Task: estimate the LDA result for Ag2YInTe4 (P2221) (2 + 2 superlattice).
Answer: mean electron mass 0.15 electron masses

Task: estimate the PBE+D3(BJ) result for ordered CsI0.5Br0.5 (P4/mmm) (1/1 superlattice).
Answer: mean electron mass 0.29 electron masses

Q: What does PBEsol+D3(BJ) give for ordered In0.25Ga0.5Al0.25As0.5P0.5 (Pm) (2/2 superlattice)?
A: The mean electron mass is 0.09 electron masses.

Task: estimate the GLLB-SC result for ordered Ga0.5Al0.5P (P-4m2).
Answer: mean electron mass 0.50 electron masses

Task: estimate the SCAN result for M'-TaYO4 (remark: doubtful).
Answer: mean electron mass 1.74 electron masses

Q: What does PBEsol give for ordered LiTa0.5Nb0.5O3 (R3) (2/2 superlattice) (remark: doubtful)?
A: The mean electron mass is 1.23 electron masses.

Task: estimate the RPBE result for AlGa2BP4 (Pm) (remark: doubtful).
Answer: mean electron mass 0.22 electron masses

Task: estimate the rev-vdW-DF2 result for ordered GeS0.25Se0.25Te0.5 (Pm).
Answer: mean electron mass 0.29 electron masses

Task: estimate the r2SCAN result for ordered Ba0.5Sr0.5TiO3 (P4/mmm) (2/2 superlattice).
Answer: mean electron mass 0.63 electron masses

Q: What does PBEsol give for ordered Sc0.5Al0.5BN2 (P3m1) (2/2 superlattice)?
A: The mean electron mass is 1.30 electron masses.

Task: estimate the PBE result for Ga3Al3P2As4 (P-4m2) (1/1 superlattice) (remark: doubtful).
Answer: mean electron mass 0.16 electron masses

Task: estimate the PBEsol result for CuAu-ordered Ga2PAs (P-4m2).
Answer: mean electron mass 0.07 electron masses

Q: What does PBEsol give for anatase-type ZrO2?
A: The mean electron mass is 0.61 electron masses.

Q: What does LDA give for ordered In0.5Ga0.25Al0.25As0.5P0.5 (Pmm2) (1/1 superlattice)?
A: The mean electron mass is 0.07 electron masses.

Q: What does r2SCAN give for ordered AlAs0.5P0.5 (P3m1) (1/1 superlattice)?
A: The mean electron mass is 0.32 electron masses.

Task: estimate the PBE result for ZnMgSrN2 (P2/c) (2/2 superlattice).
Answer: mean electron mass 0.15 electron masses

Task: estimate the PBE result for SnZrSrBaO6 (Pmmm) (1/1 superlattice).
Answer: mean electron mass 0.40 electron masses

Q: What does mBJ give for ordered Al0.5Ga0.5P0.75As0.25 (Amm2) (1/1 superlattice) (remark: doubtful)?
A: The mean electron mass is 0.30 electron masses.

Q: What does PBE give for WO3 (Pm-3m) (remark: doubtful)?
A: The mean electron mass is 0.24 electron masses.
As measured, WO3 (P21/c) has an electron mass of 0.9 m_e (298 K, approximate value).

Task: estimate the PBE result for paraelectric NbLiO3 (remark: doubtful).
Answer: mean electron mass 0.60 electron masses

Task: estimate the PBEsol result for Ge2SnSiO8 (P1) (1 + 1 superlattice).
Answer: mean electron mass 0.50 electron masses

Task: estimate the LDA result for ordered Mg0.25Cd0.25Zn0.5O (P-4m2) (1/1 superlattice).
Answer: mean electron mass 0.17 electron masses

Task: estimate the LAK result for Ga2AlInSb4 (Pmm2) (1 + 1 superlattice).
Answer: mean electron mass 0.02 electron masses

Task: estimate the revPBE result for ordered Mg0.5Cd0.25Zn0.25Se0.5S0.5 (C2/m) (2/2 superlattice).
Answer: mean electron mass 0.28 electron masses